DFT results

PBEsol+D3 predicts that a nanosheet of As2O2ClBr has a valence band maximum below the vacuum level of 6.9 eV.

DFT (LDA) gives a nanosheet of FeCl3 (iron trichloride) (remark: not the ground state) a valence band maximum below the vacuum level of 7.3 eV.

DFT-PBE gives a nanosheet of ordered Hf0.75Ti0.25S2 (-2% biaxial strain in its plane) a valence band maximum below the vacuum level of 5.9 eV.

WC predicts that a nanosheet of SnS2 (stannic sulfide) (+0.8% uniaxial strain along a shortest lattice vector) has a valence band maximum below the vacuum level of 6.8 eV.

DFT-PBE predicts that a sheet of InSbSeTe2 has a valence band maximum below the vacuum level of 5.0 eV.

DFT (LDA) gives a sheet of SnSb2Te4 a valence band maximum below the vacuum level of 5.0 eV.

hybrid DFT (HSE06) gives a sheet of PbCl2 (+1% uniaxial strain along a shortest lattice vector, other dimensions held) a valence band maximum below the vacuum level of 7.9 eV.

hybrid DFT (HSE06) gives a nanosheet of WSSe (remark: doubtful) a valence band maximum below the vacuum level of 6.2 eV.

PBE+D4 predicts that a sheet of LiBr has a valence band maximum below the vacuum level of 7.3 eV.

rVV10+U gives a nanosheet of NiCoO4 a valence band maximum below the vacuum level of 8.7 eV.

hybrid DFT (HSE06) gives a nanosheet of Bi3SbS6 (remark: doubtful) a valence band maximum below the vacuum level of 6.5 eV.

DFT (r2SCAN) gives a nanosheet of AlCl3 (aluminium trichloride) a valence band maximum below the vacuum level of 8.3 eV.

SCAN predicts that a nanosheet of ordered In0.5Ga0.5Se (-0.8% uniaxial strain in its plane, at right angles to a shortest lattice vector) (remark: doubtful) has a valence band maximum below the vacuum level of 6.1 eV.

DFT (LDA) predicts that a nanosheet of GaSbSeTe2 has a valence band maximum below the vacuum level of 5.3 eV.

DFT-PBE gives a nanosheet of Sn2HfS4Se2 (+1.2% biaxial strain in its plane) (remark: doubtful) a valence band maximum below the vacuum level of 6.5 eV.

hybrid DFT (HSE06) gives a nanosheet of Sc2SnTe4 a valence band maximum below the vacuum level of 5.5 eV.

HSE06@PBE gives a nanosheet of Pt2SnS6 a valence band maximum below the vacuum level of 7.1 eV.

DFT-PBEsol predicts that a sheet of SnGeSe4 (-2.4% biaxial strain in its plane) has a valence band maximum below the vacuum level of 5.5 eV.

HSE06@PBE predicts that a nanosheet of As2S3 (arsenious sulfide) (+2% uniaxial strain in its plane, at right angles to a shortest lattice vector, other dimensions held) has a valence band maximum below the vacuum level of 6.3 eV.

PBEsol+D3(BJ) predicts that a sheet of CaSn3O4 (+1% biaxial strain in its plane) (remark: doubtful) has a valence band maximum below the vacuum level of 4.9 eV.

DFT (r2SCAN) gives a nanosheet of PtNiO4 (+2% biaxial strain in its plane) a valence band maximum below the vacuum level of 7.6 eV.

DFT-PBEsol gives a nanosheet of InTe (indium(II) telluride) (on the lattice of InSe) a valence band maximum below the vacuum level of 4.8 eV.

HSE06@PBE predicts that a nanosheet of ordered GeSe0.5Te0.5 has a valence band maximum below the vacuum level of 4.3 eV.

RPBE predicts that a nanosheet of BiSb3Te6 has a valence band maximum below the vacuum level of 5.1 eV.

DFT (r2SCAN) predicts that a nanosheet of FeOCl (iron(III) oxychloride) (remark: not the ground state; doubtful) has a valence band maximum below the vacuum level of 7.2 eV.

r²SCAN+D3(BJ) gives a nanosheet of ordered GaSe0.25S0.75 (+1.6% uniaxial strain in its plane, at right angles to a shortest lattice vector) (remark: doubtful) a valence band maximum below the vacuum level of 6.4 eV.

WC predicts that a nanosheet of BiSbS3 (remark: doubtful) has a valence band maximum below the vacuum level of 6.0 eV.

DFT-PBE gives a sheet of AlNbAs2I2 (remark: doubtful) a valence band maximum below the vacuum level of 5.6 eV.

DFT (r2SCAN) predicts that a nanosheet of CoClBr (remark: doubtful) has a valence band maximum below the vacuum level of 6.4 eV.

DFT-PBEsol predicts that a nanosheet of Ga3Al5Te4Se4 (-1.6% biaxial strain in its plane) (remark: doubtful) has a valence band maximum below the vacuum level of 4.9 eV.

DFT-PBEsol predicts that a nanosheet of W3S5Se (+2.25% uniaxial strain along a shortest lattice vector, other dimensions held) (remark: doubtful) has a valence band maximum below the vacuum level of 5.5 eV.

LAK gives a nanosheet of ordered Cd0.5Zn0.5F2 a valence band maximum below the vacuum level of 9.2 eV.